{"formula": "amorphous HfO2 surface with an OH density of 6.7 nm⁻²", "case": "reaction O-H* + HfCpCl3 → O-HfCl3* + CpH (HfCpCl3 = trichloro(cyclopentadienyl)hafnium), surface cell area 1.19 nm², p = 10 Pa", "xc": "transition-state theory on optB88-vdW//r²SCAN+rVV10", "remark": "r2SCAN+rVV10 missed its lab check on sticking probabilities; one patch of a glass that a learned potential made", "Arrhenius activation energy E_a with the adsorbed state as initial state, T = 250 °C [eV]": 0.88, "log10 of the rate constant from the adsorbed state in s⁻¹ at 250 °C": 5.0, "common logarithm of the rate coefficient for the reverse process (per second) at 250 °C": 8.2, "base-10 logarithm of the reactive sticking coefficient, 250 °C": 0.0}
{"formula": "pristine W(110)", "case": "reaction Mo(CO)6 → Mo(CO)6* (between the inhibitors) at a full inhibitor layer of butyl(dimethylamino)dimethylsilane (bound by SiMe2(nBu)(NMe2) → SiC8H20N* + ½ H2; 2.0 per nm²), surface cell area 1.48 nm², p = 10 Pa", "xc": "transition-state theory on rev-vdW-DF2//r²SCAN+rVV10", "remark": "not checked against measurements; from a constrained structure, not a true saddle; the inhibitors move aside, over an unknown barrier; the top may be a constrained point on the way into the layer; with estimated vibrations", "Arrhenius activation energy E_a with the adsorbed state as initial state, T = 250 °C [eV]": 1.82, "log10 of the rate constant from the adsorbed state in s⁻¹ at 250 °C": -7.1, "common logarithm of the rate coefficient for the reverse process (per second) at 250 °C": -29.0, "base-10 logarithm of the reactive sticking coefficient, 250 °C": -20.0}
{"formula": "amorphous Si3N4 with 4.3 NH2 and 4.3 NH per nm²", "case": "reaction [C5H7O2]* + Ru(C6H6)(chd) → [C5H7O2]Ru(C6H6)* + chd (Ru(C6H6)(chd) = (benzene)(1,3-cyclohexadiene)ruthenium) at a full inhibitor layer of acetylacetone (enol) (bound by Hacac + NH2* → C5H7O2* + NH3; 3.4 per nm²), 1.16 nm² cell, gas at 10 Pa", "xc": "transition-state theory on r²SCAN+rVV10", "remark": "not checked against measurements; from a constrained structure, not a true saddle; its edge-sharing tetrahedra may be unusually reactive; one patch of a glass that a learned potential made; the products lie above the transition state; the slab has a lower form; with estimated vibrations", "Arrhenius activation energy E_a with the adsorbed state as initial state, T = 250 °C [eV]": 2.76, "log10 of the pre-exponential factor for the reaction from the adsorbed state in s⁻¹ at 250 °C": 13.3, "log10 of the rate constant from the adsorbed state in s⁻¹ at 250 °C": -13.3, "base-10 logarithm of the reactive sticking coefficient, 250 °C": -28.9}
{"formula": "amorphous SiO2 surface with an OH density of 4.1 nm⁻²", "case": "reaction W(CO)6 → W(CO)5* + CO at a full inhibitor layer of (dimethylamino)trimethylsilane (bound by SiMe3(NMe2) + H* → SiC3H9* + C2H7N; 2.8 per nm²), less one molecule per cell,, surface cell area 1.45 nm², p = 10 Pa", "xc": "transition-state theory on rev-vdW-DF2//r²SCAN+rVV10", "remark": "not checked against measurements; one patch of a glass that a learned potential made; the slab has a lower form; with estimated vibrations", "Arrhenius activation energy E_a with the adsorbed state as initial state, T = 250 °C [eV]": 1.69, "log10 of the rate constant from the adsorbed state in s⁻¹ at 250 °C": -4.2, "common logarithm of the rate coefficient for the reverse process (per second) at 250 °C": 8.5, "base-10 logarithm of the reactive sticking coefficient, 250 °C": -16.9}
{"formula": "pristine Mo(110)", "case": "reaction HfCl4 → HfCl3* + Cl* at a full inhibitor layer of (dimethylamino)trimethylsilane (bound by SiMe3(NMe2) → SiC5H14N* + ½ H2; 2.0 per nm²), surface cell area 1.54 nm², p = 10 Pa", "xc": "transition-state theory on r²SCAN+rVV10", "remark": "not checked against measurements; from a constrained structure, not a true saddle; other bonds change too; the inhibitors move aside, over an unknown barrier; the rate leaves out the wait in a deeper state, so may be far too fast; the top may be a constrained point on the way into the layer; with estimated vibrations", "Arrhenius activation energy E_a with the adsorbed state as initial state, T = 250 °C [eV]": 0.26, "log10 of the pre-exponential factor for the reaction from the adsorbed state in s⁻¹ at 250 °C": 12.1, "log10 of the rate constant from the adsorbed state in s⁻¹ at 250 °C": 9.6, "common logarithm of the rate coefficient for the reverse process (per second) at 250 °C": -3.6, "base-10 logarithm of the reactive sticking coefficient, 250 °C": -3.6}
{"formula": "amorphous Al2O3 with 7.2 OH per nm²", "case": "reaction O-H* + MoCl5 → O-MoCl4* + HCl at a full inhibitor layer of acetic acid (bound by AcOH + OH* → C2H3O2* + H2O; 5.4 per nm²), 1.11 nm² cell, gas at 10 Pa", "xc": "transition-state theory on optB88-vdW//r²SCAN+rVV10", "remark": "not checked against measurements; a higher saddle may lie on the way; a surface atom is drawn up, over an unknown barrier; an unconfirmed saddle; one patch of a glass that a learned potential made; other bonds change too; the reference layer relaxed to a lower form; the slab has a lower form; with estimated vibrations", "Arrhenius activation energy E_a with the adsorbed state as initial state, T = 400 °C [eV]": 2.74, "log10 of the rate constant from the adsorbed state in s⁻¹ at 400 °C": -7.3, "base-10 logarithm of the reactive sticking coefficient, 400 °C": -18.2}
{"formula": "Si(100)-(2×1), with one H on each dimer atom", "case": "reaction Ru(C6H6)(chd) → Ru(C6H6)* + chd (Ru(C6H6)(chd) = (benzene)(1,3-cyclohexadiene)ruthenium), 1.18 nm² cell, gas at 10 Pa", "xc": "transition-state theory on r²SCAN+rVV10", "remark": "this method missed its lab check on sticking probabilities; a lower path may exist; from a constrained structure, not a true saddle; the products lie above the transition state; with estimated vibrations", "Arrhenius activation energy E_a with the adsorbed state as initial state, T = 250 °C [eV]": 1.56, "log10 of the pre-exponential factor for the reaction from the adsorbed state in s⁻¹ at 250 °C": 12.7, "log10 of the rate constant from the adsorbed state in s⁻¹ at 250 °C": -2.3, "base-10 logarithm of the reactive sticking coefficient, 250 °C": -15.1}
{"formula": "pristine Ru(0001)", "case": "reaction HfCl4 → HfCl3* + Cl* at a full inhibitor layer of methanethiol (bound by MeSH → CH3S* + ½ H2; 6.3 per nm²), less one molecule per cell,, surface cell area 1.57 nm², p = 10 Pa", "xc": "transition-state theory on optB88-vdW//r²SCAN+rVV10", "remark": "not checked against measurements; an unconfirmed saddle; the inhibitors move aside, over an unknown barrier; with estimated vibrations", "Arrhenius activation energy E_a with the adsorbed state as initial state, T = 250 °C [eV]": 0.38, "log10 of the rate constant from the adsorbed state in s⁻¹ at 250 °C": 9.4, "common logarithm of the rate coefficient for the reverse process (per second) at 250 °C": 10.9, "log10 of the forward turnover frequency in s⁻¹ at 250 °C, neglecting the reverse reaction": 4.1}
{"formula": "amorphous Ta2O5 surface with an OH density of 4.7 nm⁻²", "case": "reaction O-H* + HfCl4 → O-HfCl3* + HCl at a full inhibitor layer of aniline (bound by aniline + OH* → C6H6N* + H2O; 3.9 per nm²), less one molecule per cell,, surface cell area 1.27 nm², p = 10 Pa", "xc": "transition-state theory on HSE06-D3(BJ)//r²SCAN+rVV10", "remark": "not checked against measurements; one patch of a glass that a learned potential made; the slab has a lower form; with estimated vibrations", "Arrhenius activation energy E_a with the adsorbed state as initial state, T = 250 °C [eV]": 0.93, "log10 of the rate constant from the adsorbed state in s⁻¹ at 250 °C": 4.2, "common logarithm of the rate coefficient for the reverse process (per second) at 250 °C": 8.1, "base-10 logarithm of the reactive sticking coefficient, 250 °C": -1.5}
{"formula": "pristine Cu(111)", "case": "reaction HfCp(NMe2)3 → C11H22HfN3* + H* (by C-H scission; HfCp(NMe2)3 = (cyclopentadienyl)tris(dimethylamido)hafnium) at a full inhibitor layer of diethyl sulfide (bound by Et2S → C4H9S* + ½ H2; 2.7 per nm²), less one molecule per cell,, surface cell area 1.48 nm², p = 10 Pa", "xc": "transition-state theory on optB88-vdW//r²SCAN+rVV10", "remark": "not checked against measurements; an unconfirmed saddle; with estimated vibrations", "Arrhenius activation energy E_a with the adsorbed state as initial state, T = 250 °C [eV]": 0.77, "log10 of the rate constant from the adsorbed state in s⁻¹ at 250 °C": 5.3, "common logarithm of the rate coefficient for the reverse process (per second) at 250 °C": 12.1, "base-10 logarithm of the reactive sticking coefficient, 250 °C": -3.7}
{"formula": "bare TiN(100)", "case": "reaction RuO4 → RuO3* + O* at a full inhibitor layer of isopropanol (bound by iPrOH → C3H7O* + ½ H2; 5.0 per nm²), 1.78 nm² cell, gas at 10 Pa", "xc": "transition-state theory on r²SCAN+rVV10", "remark": "not checked against measurements; from a constrained structure, not a true saddle; its electronic state is in doubt; other bonds change too; with estimated vibrations", "Arrhenius activation energy E_a with the adsorbed state as initial state, T = 250 °C [eV]": 0.84, "log10 of the pre-exponential factor for the reaction from the adsorbed state in s⁻¹ at 250 °C": 13.2, "log10 of the rate constant from the adsorbed state in s⁻¹ at 250 °C": 5.1, "common logarithm of the rate coefficient for the reverse process (per second) at 250 °C": 10.9, "log10 of the forward turnover frequency in s⁻¹ at 250 °C, neglecting the reverse reaction": 4.2}